Computed values

| crystal | space group | functional | result |
|---|---|---|---|
| C40H28N2NiO6 | No. 2 | r2SCAN+rVV10 | hole effective mass along a direction 10° from [111] 1.4 mₑ; hole effective mass along a direction 7° from [1−11] 5.2 mₑ; hole effective mass along a direction 15° from [10−1] 41 mₑ |
| Ta4FeRu3 | No. 139 | r²SCAN | spectral position of the reflectivity minimum 650 nm; reflectivity at the dip wavelength 50 % |
| C18H30Ni2O24Zn | No. 5 | r2SCAN+U+rVV10 | hole effective mass along the b axis 17 mₑ |
| Sc6As3Se2S | No. 12 | r²SCAN | atomic volume 20 Å3/atom |